Computed values

Q: What does EAM (force field) give for Ti2W5 (R-3m)?
A: The shear modulus (VRH average) is 113.0 GPa, the E_VRH is 289.4 GPa, the elastic stiffness constant C11 is 385.6 GPa, the elastic stiffness constant C12 is 147.5 GPa, the elastic stiffness constant C13 is 129.7 GPa and the elastic stiffness constant C33 is 394.6 GPa.

Q: What does PET-OMat-S (machine-learned potential) give for Mn3FeNi2 (P4/mmm)?
A: The E_f is 0.01 eV/atom.